Calculated properties

the reaction CH2C* → CH2* + C* on Ru(10-15) by harmonic transition-state theory on rev-vdW-DF2 (remark: this method missed its lab check on barriers) -> log10 of the forward rate coefficient in s⁻¹ at 200 °C 0.0, log10 of the forward rate coefficient in s⁻¹ at 300 °C 2.3, log10 of the forward rate coefficient in s⁻¹ at 400 °C 3.9, log10 of the reverse rate constant in s⁻¹ at 300 °C, per site at unit coverages 3.7
*HCOOH → *COOH + *H on CH₂CHCH₂*-precovered Mo(110), 2.7 CH₂CHCH₂* nm⁻², slab cell with a surface area of 1.12 nm² by harmonic transition-state theory on rev-vdW-DF2 (remark: this method missed its lab check on clean surfaces' barriers) -> log10 of the forward rate coefficient in s⁻¹ at 200 °C 12.6, log10 of the forward rate coefficient in s⁻¹ at 300 °C 12.7, log10 of the forward rate coefficient in s⁻¹ at 400 °C 12.9, log10 of the reverse rate constant in s⁻¹ at 300 °C, per site at unit coverages 4.4